compound; symmetry; theory; result; experiment
Ca4SbBr5; I41/amd; r2SCAN+rVV10; "mass density 3.50 g cm⁻³; formation energy ΔE_cp relative to the most competing phases 31 meV/atom; cohesive energy (E_coh) 3.92 eV per atom"; -
O4SrW; P21/c; r2SCAN+U; "mass density 6.96 g cm⁻³; formation energy ΔE_cp relative to the most competing phases 55 meV/atom"; O4SrW (scheelite, I41/a): density = 6.35 g/cm³ (calculated from X-ray cell)
As2GeZn; P-4m2; r2SCAN+rVV10; "mass density 5.37 g cm⁻³; formation energy ΔE_cp relative to the most competing phases 27 meV/atom; cohesive energy (E_coh) 3.16 eV per atom; DOS(E_F) 0.02 per eV per atom"; As2GeZn (chalcopyrite, I-42d): density = 5.32 g/cm³
CoAs; Pnma; r2SCAN; "mass density 8.42 g cm⁻³; formation energy ΔE_cp relative to the most competing phases 19 meV/atom; cohesive energy (E_coh) 3.99 eV per atom; DOS(E_F) 0.35 per eV per atom"; density = 8.28 g/cm³ (modderite)
half-Heusler IrMnSn; -; r2SCAN; "mass density 10.52 g cm⁻³; formation energy ΔE_cp relative to the most competing phases 24 meV/atom; cohesive energy (E_coh) 4.87 eV per atom; DOS(E_F) 0.42 per eV per atom"; -
ZnAl4As4Se; R3m; r2SCAN; "mass density 4.01 g cm⁻³; formation energy ΔE_cp relative to the most competing phases 4 meV/atom; cohesive energy (E_coh) 3.65 eV per atom"; -
rhombohedral BS; -; rev-vdW-DF2; "mass density 2.61 g cm⁻³; formation energy ΔE_cp relative to the most competing phases -59 meV/atom"; -
H5LuNiSr; P21/m; r2SCAN; "mass density 6.29 g cm⁻³; formation energy ΔE_cp relative to the most competing phases 37 meV/atom; cohesive energy (E_coh) 3.37 eV per atom"; -
BaSe2; P63/mmc; optB86b-vdW; "mass density 4.19 g cm⁻³; formation energy ΔE_cp relative to the most competing phases 221 meV/atom"; BaSe2 (ThC2 type, C2/c): density = 4.94 g/cm³ (X-ray diffraction)
BaCo3Ge3O12Pb2; P63; r2SCAN+U; mass density 5.94 g cm⁻³; -
FeORe2Ti3; Fd-3m; r2SCAN; "mass density 10.32 g cm⁻³; formation energy ΔE_cp relative to the most competing phases 128 meV/atom; cohesive energy (E_coh) 6.13 eV per atom; DOS(E_F) 0.58 per eV per atom"; -
FOTi; Pmn21; r2SCAN; "mass density 3.96 g cm⁻³; formation energy ΔE_cp relative to the most competing phases 32 meV/atom; cohesive energy (E_coh) 6.14 eV per atom"; FOTi (rutile, P42/mnm): density = 4.22 g/cm³ (X-ray density, X-ray cell)